Relaxed structures from a DFT study of AlH2(N(CH3)2) adsorbed on Al-terminated D023-ZrAl3(110)

They can include metastable forms and reference structures, such as a clean host or a free molecule. Learned potentials proposed many of the starting structures, and made any amorphous part.

A slab (Al67C2H8NZr18), relaxed in rev-vdW-DF2 with the first 48 atoms held:
96
Lattice="12.1265 0 0 -0.2084 12.1247 0 0 0 25" pbc="T T F"
Al 6.063 0 6
Al 0.993 1.01 6
Al 8.05 2.021 6
Al 2.979 3.031 6
Al 10.036 4.042 6
Al 4.966 5.052 6
Al -0.104 6.062 6
Al 6.952 7.073 6
Al 1.882 8.083 6
Al 8.938 9.094 6
Al 3.869 10.104 6
Al 10.925 11.114 6
Al 3.529 0.505 7.417
Zr 10.662 1.439 7.417
Zr 5.437 2.602 7.417
Al 0.444 3.537 7.417
Al 7.502 4.546 7.417
Zr 2.508 5.481 7.417
Zr 9.41 6.644 7.417
Al 4.416 7.579 7.417
Al 11.474 8.588 7.417
Zr 6.481 9.523 7.417
Zr 1.256 10.685 7.417
Al 8.389 11.62 7.417
Al 6.063 0 8.834
Al 0.993 1.01 8.834
Al 8.05 2.021 8.834
Al 2.979 3.031 8.834
Al 10.036 4.042 8.834
Al 4.966 5.052 8.834
Al -0.104 6.062 8.834
Al 6.952 7.073 8.834
Al 1.882 8.083 8.834
Al 8.938 9.094 8.834
Al 3.869 10.104 8.834
Al 10.925 11.114 8.834
Zr 3.451 0.581 10.25
Al 10.584 1.516 10.25
Al 5.515 2.525 10.25
Zr 0.522 3.46 10.25
Zr 7.423 4.623 10.25
Al 2.43 5.558 10.25
Al 9.488 6.567 10.25
Zr 4.495 7.502 10.25
Zr 11.396 8.665 10.25
Al 6.403 9.599 10.25
Al 1.334 10.608 10.25
Zr 8.467 11.543 10.25
Al 8.053 2.02 11.562
Al 10.038 4.043 11.643
Al -0.102 6.059 11.559
Al 1.881 8.086 11.587
Al 3.874 10.108 11.586
Al 5.853 12.118 11.584
Al 1 1.033 11.728
Al 2.956 3.014 11.723
Al 4.966 5.051 11.696
Al 6.94 7.055 11.721
Al 8.947 9.111 11.711
Al 10.915 11.112 11.715
Zr 5.435 2.579 13.036
Zr 9.44 6.65 13.021
Zr 1.276 10.689 13.044
Zr 10.64 1.454 13.06
Zr 2.498 5.492 13.052
Zr 6.488 9.509 13.079
Al 7.455 4.597 13.327
Al 3.458 0.571 13.423
Al 0.449 3.516 13.439
Al 11.417 8.687 13.356
Al 8.451 11.554 13.396
Al 4.491 7.498 13.46
Al 8.029 1.975 14.189
Al -0.103 6.128 14.186
Al 1.88 8.096 14.237
Al 3.871 10.1 14.242
Al 5.848 12.106 14.234
Al 9.96 4.027 14.445
Al 0.99 1.04 14.548
Al 2.951 3.023 14.545
Al 4.968 5.014 14.488
Al 8.949 9.113 14.515
Al 10.922 11.116 14.528
Al 6.988 7.051 14.675
Al 9.324 6.451 15.92
H 7.529 6.613 16.272
N 9.663 4.542 16.365
H 7.604 4.013 16.46
H 11.736 4.887 16.73
C 8.528 3.881 17.042
H 9.908 7.342 17.126
H 8.717 2.796 17.157
C 10.878 4.373 17.194
H 11.136 3.304 17.289
H 8.372 4.313 18.046
H 10.727 4.8 18.2

A slab (Al67C2H8NZr18), relaxed in rev-vdW-DF2 with the first 48 atoms held:
96
Lattice="12.1265 0 0 -0.2084 12.1247 0 0 0 25" pbc="T T F"
Al 6.063 0 6
Al 0.993 1.01 6
Al 8.05 2.021 6
Al 2.979 3.031 6
Al 10.036 4.042 6
Al 4.966 5.052 6
Al -0.104 6.062 6
Al 6.952 7.073 6
Al 1.882 8.083 6
Al 8.938 9.094 6
Al 3.869 10.104 6
Al 10.925 11.114 6
Al 3.529 0.505 7.417
Zr 10.662 1.439 7.417
Zr 5.437 2.602 7.417
Al 0.444 3.537 7.417
Al 7.502 4.546 7.417
Zr 2.508 5.481 7.417
Zr 9.41 6.644 7.417
Al 4.416 7.579 7.417
Al 11.474 8.588 7.417
Zr 6.481 9.523 7.417
Zr 1.256 10.685 7.417
Al 8.389 11.62 7.417
Al 6.063 0 8.834
Al 0.993 1.01 8.834
Al 8.05 2.021 8.834
Al 2.979 3.031 8.834
Al 10.036 4.042 8.834
Al 4.966 5.052 8.834
Al -0.104 6.062 8.834
Al 6.952 7.073 8.834
Al 1.882 8.083 8.834
Al 8.938 9.094 8.834
Al 3.869 10.104 8.834
Al 10.925 11.114 8.834
Zr 3.451 0.581 10.25
Al 10.584 1.516 10.25
Al 5.515 2.525 10.25
Zr 0.522 3.46 10.25
Zr 7.423 4.623 10.25
Al 2.43 5.558 10.25
Al 9.488 6.567 10.25
Zr 4.495 7.502 10.25
Zr 11.396 8.665 10.25
Al 6.403 9.599 10.25
Al 1.334 10.608 10.25
Zr 8.467 11.543 10.25
Al 6.065 0.003 11.573
Al 8.045 2.02 11.576
Al 10.032 4.04 11.588
Al -0.099 6.063 11.587
Al 1.881 8.079 11.587
Al 3.868 10.108 11.587
Al 0.987 1.007 11.691
Al 2.972 3.02 11.703
Al 4.983 5.066 11.722
Al 6.955 7.079 11.692
Al 8.957 9.115 11.725
Al 10.904 11.095 11.722
Zr 10.635 1.447 13.044
Zr 9.435 6.638 13.039
Zr 6.468 9.55 13.045
Zr 1.257 10.66 13.038
Zr 5.431 2.601 13.074
Zr 2.519 5.476 13.066
Al 3.433 0.574 13.37
Al 0.476 3.481 13.396
Al 7.416 4.641 13.373
Al 11.415 8.645 13.406
Al 8.44 11.569 13.431
Al 4.493 7.511 13.452
Al 6.035 0.002 14.219
Al 8.037 2.05 14.22
Al 10.019 4.048 14.236
Al -0.091 6.061 14.243
Al 1.89 8.068 14.24
Al 3.86 10.105 14.235
Al 0.959 0.984 14.47
Al 6.992 7.114 14.466
Al 8.957 9.109 14.541
Al 10.908 11.095 14.541
Al 2.889 3.032 14.577
Al 4.974 5.086 14.668
Al 5.054 2.66 16.026
H 3.27 2.709 16.236
H 7.365 4.393 16.461
N 5.245 4.566 16.573
C 6.592 4.793 17.136
H 3.228 4.995 17.084
H 5.525 1.713 17.229
H 6.786 5.872 17.278
C 4.234 5.103 17.509
H 4.418 6.176 17.696
H 6.69 4.292 18.116
H 4.273 4.569 18.476

A slab (Al67C2H8NZr18), relaxed in rev-vdW-DF2 with the first 48 atoms held:
96
Lattice="12.1265 0 0 -0.2084 12.1247 0 0 0 25" pbc="T T F"
Al 6.063 0 6
Al 0.993 1.01 6
Al 8.05 2.021 6
Al 2.979 3.031 6
Al 10.036 4.042 6
Al 4.966 5.052 6
Al -0.104 6.062 6
Al 6.952 7.073 6
Al 1.882 8.083 6
Al 8.938 9.094 6
Al 3.869 10.104 6
Al 10.925 11.114 6
Al 3.529 0.505 7.417
Zr 10.662 1.439 7.417
Zr 5.437 2.602 7.417
Al 0.444 3.537 7.417
Al 7.502 4.546 7.417
Zr 2.508 5.481 7.417
Zr 9.41 6.644 7.417
Al 4.416 7.579 7.417
Al 11.474 8.588 7.417
Zr 6.481 9.523 7.417
Zr 1.256 10.685 7.417
Al 8.389 11.62 7.417
Al 6.063 0 8.834
Al 0.993 1.01 8.834
Al 8.05 2.021 8.834
Al 2.979 3.031 8.834
Al 10.036 4.042 8.834
Al 4.966 5.052 8.834
Al -0.104 6.062 8.834
Al 6.952 7.073 8.834
Al 1.882 8.083 8.834
Al 8.938 9.094 8.834
Al 3.869 10.104 8.834
Al 10.925 11.114 8.834
Zr 3.451 0.581 10.25
Al 10.584 1.516 10.25
Al 5.515 2.525 10.25
Zr 0.522 3.46 10.25
Zr 7.423 4.623 10.25
Al 2.43 5.558 10.25
Al 9.488 6.567 10.25
Zr 4.495 7.502 10.25
Zr 11.396 8.665 10.25
Al 6.403 9.599 10.25
Al 1.334 10.608 10.25
Zr 8.467 11.543 10.25
Al 8.046 2.017 11.57
Al 10.034 4.043 11.596
Al -0.102 6.063 11.63
Al 1.883 8.084 11.567
Al 3.873 10.106 11.583
Al 5.852 12.121 11.582
Al 1.002 1.03 11.721
Al 2.96 3.022 11.722
Al 4.976 5.064 11.716
Al 6.943 7.057 11.716
Al 8.956 9.103 11.716
Al 10.913 11.101 11.714
Zr 10.644 1.436 13.044
Zr 5.429 2.588 13.044
Zr 9.426 6.624 13.045
Zr 1.269 10.693 13.043
Zr 2.511 5.503 13.05
Zr 6.494 9.513 13.065
Al 11.449 8.629 13.338
Al 3.451 0.581 13.436
Al 0.443 3.548 13.412
Al 7.442 4.579 13.351
Al 4.498 7.512 13.41
Al 8.46 11.544 13.416
Al 8.02 1.977 14.21
Al 1.939 8.112 14.199
Al 3.878 10.115 14.233
Al 5.845 12.114 14.232
Al 9.957 3.958 14.321
Al -0.036 6.143 14.413
Al 0.979 1.051 14.541
Al 2.94 3.045 14.543
Al 4.986 5.053 14.543
Al 6.965 7.059 14.548
Al 8.964 9.078 14.543
Al 10.926 11.091 14.537
Al 9.688 6.076 15.935
H 9.783 4.298 16.013
N 11.624 6.238 16.349
H 11.483 8.364 16.42
H 12.038 4.176 16.689
C 11.922 7.532 16.995
H 0.888 7.699 17.061
C 0.082 5.152 17.166
H 1.173 5.298 17.268
H 8.834 6.409 17.257
H 11.506 7.557 18.017
H 11.758 5.136 18.173

A slab (Al67C2H8NZr18), relaxed in rev-vdW-DF2 with the first 48 atoms held:
96
Lattice="12.1265 0 0 -0.2084 12.1247 0 0 0 25" pbc="T T F"
Al 6.063 0 6
Al 0.993 1.01 6
Al 8.05 2.021 6
Al 2.979 3.031 6
Al 10.036 4.042 6
Al 4.966 5.052 6
Al -0.104 6.062 6
Al 6.952 7.073 6
Al 1.882 8.083 6
Al 8.938 9.094 6
Al 3.869 10.104 6
Al 10.925 11.114 6
Al 3.529 0.505 7.417
Zr 10.662 1.439 7.417
Zr 5.437 2.602 7.417
Al 0.444 3.537 7.417
Al 7.502 4.546 7.417
Zr 2.508 5.481 7.417
Zr 9.41 6.644 7.417
Al 4.416 7.579 7.417
Al 11.474 8.588 7.417
Zr 6.481 9.523 7.417
Zr 1.256 10.685 7.417
Al 8.389 11.62 7.417
Al 6.063 0 8.834
Al 0.993 1.01 8.834
Al 8.05 2.021 8.834
Al 2.979 3.031 8.834
Al 10.036 4.042 8.834
Al 4.966 5.052 8.834
Al -0.104 6.062 8.834
Al 6.952 7.073 8.834
Al 1.882 8.083 8.834
Al 8.938 9.094 8.834
Al 3.869 10.104 8.834
Al 10.925 11.114 8.834
Zr 3.451 0.581 10.25
Al 10.584 1.516 10.25
Al 5.515 2.525 10.25
Zr 0.522 3.46 10.25
Zr 7.423 4.623 10.25
Al 2.43 5.558 10.25
Al 9.488 6.567 10.25
Zr 4.495 7.502 10.25
Zr 11.396 8.665 10.25
Al 6.403 9.599 10.25
Al 1.334 10.608 10.25
Zr 8.467 11.543 10.25
Al 8.045 2.025 11.575
Al 10.036 4.05 11.585
Al 12.015 6.059 11.588
Al 1.884 8.08 11.584
Al 3.865 10.105 11.562
Al 5.857 12.12 11.627
Al 1.017 1.03 11.724
Al 2.973 3.01 11.727
Al 4.977 5.056 11.717
Al 6.945 7.055 11.703
Al 8.954 9.114 11.726
Al 10.928 11.118 11.688
Zr 10.659 1.466 13.034
Zr 2.487 5.476 13.043
Zr 6.451 9.514 13.016
Zr 1.27 10.672 13.047
Zr 5.455 2.585 13.062
Zr 9.397 6.662 13.081
Al 4.456 7.491 13.347
Al 8.445 11.561 13.329
Al 0.509 3.475 13.418
Al 7.438 4.606 13.406
Al 3.503 0.534 13.457
Al 11.374 8.679 13.499
Al 8.07 2.043 14.216
Al 10.04 4.063 14.237
Al 12.012 6.069 14.241
Al 1.869 8.068 14.23
Al 3.85 10.048 14.198
Al 6.121 0.009 14.403
Al 1.011 1.025 14.543
Al 2.975 3.008 14.545
Al 4.965 5.054 14.529
Al 6.917 7.063 14.489
Al 10.942 11.165 14.463
Al 8.877 9.138 14.709
Al 6.383 9.888 15.897
H 6.202 11.677 16.075
H 8.758 11.681 16.492
N 8.246 9.617 16.563
H 5.368 9.393 17.043
H 7.862 7.594 17.112
C 8.835 10.825 17.177
H 9.903 10.663 17.419
C 8.331 8.5 17.529
H 9.385 8.26 17.755
H 8.306 11.08 18.113
H 7.81 8.755 18.467
